{"formula": "ScNi3Si2", "sg": "P6/mmm", "xc": "r2SCAN meta-GGA", "site moments (Sc) [μB]": 0.06, "site moments (Ni) [μB]": 0.23}
{"formula": "La2Pd4AgZn3", "sg": "P-4m2", "xc": "r2SCAN meta-GGA", "unscreened plasma energy of free electrons [eV]": 4.24, "least unscreened plasma energy over polarisations [eV]": 4.15, "lowest plasmon [eV]": 10.18, "plasmonic quality −ε1/ε2 at 633 nm": 0.65, "sunlight absorbed by an opaque piece [%]": 37, "daylight through a 10 nm film [%]": 36}
{"formula": "C12H17N4O6P", "sg": "Pmn2_1", "xc": "HSE06 hybrid DFT", "calculated least direct gap [eV]": 4.09, "calculated band gap with spin-orbit coupling [eV]": 4.09}
{"formula": "UIrS4", "sg": "P2/m", "xc": "r2SCAN+rVV10", "formation energy [eV/atom]": -1.09}